DFT results

bare monoclinic ZrO2(-111), surface Zr atom (bonded to 6 O, and to O of the adsorbate; 1.3 Å below the adsorbate-free surface's top heavy atom; one of 2 alike) beside reacted HCOOH (split into CHO2 (on Zr) and H (on O)), coverage 0.75 per nm²
functional: r2SCAN+rVV10
remark: other products may be lower
smallest bonded Zr–O distance: 2.06 Å
largest bonded Zr–O distance: 2.24 Å
bond length between surface Zr and adsorbate O: 2.20 Å